With DFT-LDA, we obtain for CaTiN2 (No. 141) (remark: doubtful: it includes the strain energy of another functional's geometry) a formation energy from the elements of -1.9 eV/atom.